With r²SCAN+rVV10 on rescaled rev-vdW-DF2 geometries, we obtain for subsurface H_i in Mo(111) (1.9 H atoms/nm², most stable site 2.15 to 4.3 Å deep) an E_abs = E(host + H) − E(host) − ½ E(H₂, gas) of 0.43 eV.
With HSE06, we obtain for a Mn–Li defect pair (Mn_{Ga}–Liᵢ) in gallium(III) nitride (GaN) (charge +1, spin 2, about C1 symmetry, nucleus: Ga with 4 N at 1.93 to 1.99 Å, 3.06 Å from the atom with the most spin) a ⁶⁹Ga quadrupolar coupling constant C_Q of 13.6 MHz, a η_Q of 0.27, a spin-up minus spin-down electron count in the atom's Voronoi cell of 0.007 electrons, a l = 0 projected spin population in the atom's PAW sphere of 0.003 electrons and an atomic p spin population ρ_p (PAW sphere) of 0.004 electrons.
With r2SCAN, we obtain for a Ga atom (bonded to 5 O; to 4 O without the defect; 3.69 Å from the defect) at an O vacancy holding one H (charge +1; as H on metal; the missing O was bonded to 2 Ga and 1 Zn; nearest metals Ga at 2.1 Å, Zn at 2.3 Å, Ga at 2.4 Å, Ga at 3.0 Å and Zn at 3.2 Å) in amorphous Ga-Zn oxide (Ga:Zn = 1:2) (remark: such values missed their lab check; a learned potential made the glass; includes a lasting rearrangement of the glass) a nuclear quadrupole coupling constant C_Q of ⁷¹Ga of -18.1 MHz and an asymmetry parameter η of the electric field gradient tensor of 0.46.
With optB88-vdW//rev-vdW-DF2, we obtain for Ru(CH3CH(CH2)CH3)Cl(CO)3 adsorbed on Al/Ru-terminated RuAl(110) (remark: the same calculation in rev-vdW-DF2 missed its lab check; a ligand is bound by another atom than usual) a ΔE_form, energy zero set by solid Ru and CH₄, H₂O, HCl and H₂ gases of 3.78 eV.
Calculations on CoSi₂(111) (Si/Co/Si trilayer termination) + 12.8 N/nm² (adsorbed on the bare surface) (1.10 nm² cell) with r²SCAN+rVV10 (remark: a rebuilt layer, which a real surface needn't reach) yield an average Bader charge, before surface modification, on surface Si atoms that receive 3 added N of 0.45 e, a mean Bader charge of surface Si bonded to 3 added N, after modification of 2.54 e, a pre-modification average Si–Co back-bond distance (bonds that remain unbroken) at surface Si sites that bind 3 added N of 2.275 Å and a mean d(Si–Co) of intact back bonds, post-modification, surface Si with 3 added N of 2.309 Å.
Calculations on Si3Ge (P-4m2) with Tl on 4.17% of the Si sites (1.5×10²¹ cm⁻³) (ordered alloy, periodic array of neutral dopants, site beside 2 Si and 2 Ge, at the undoped r2SCAN lattice, site symmetry mm2, no spin-orbit coupling) with r2SCAN (remark: not checked against measurements; another form is close in energy, and other methods may prefer it) yield an undoped-host energy of the Γ–Z conduction valley 0.33 of the way from Γ toward Z, measured from the CBM of 0.189 eV and a doped-minus-undoped energy of the conduction valley at 0.33 of the way from Γ to Z relative to the conduction band edge of 0.000 eV.
Calculations on the band of the Si-O stretch of OH bonded to Si (mixed with the motion of the slab's own bonds; bend of OH bonded to Si; the higher in wavenumber of 2 such; 8 modes per cell) at the reacting site before the step O-MoOCl3* + H → O-MoOCl2* + HCl (earlier: MoOCl4 binds at O-H and loses Cl as HCl) on alpha-cristobalite SiO₂ (101) surface carrying 4.9 × 10¹⁴ single silanols/cm² (1.6 nm² cell) with rev-vdW-DF2 yield an average interatomic distance in the bonds that stretch of 1.638 Å.
With HSE06 ΔSCF on r²SCAN+rVV10 geometries, we obtain for a surface Zn atom (bonded to 3 O, and to Br of the adsorbate; level with the adsorbate-free surface's top heavy atom; Zn-O 1.89 to 1.99 Å, Zn-adsorbate Br 2.59 Å) beside reacted HBr (split into Br (on Zn) and H (on O)) on bare wurtzite ZnO(10-10) (coverage 0.75 per nm²) (remark: its lab check passed, but had no case like this; other products may be lower) a Zn 2p3/2 relative binding energy (substrate line set to zero) of 0.34 eV.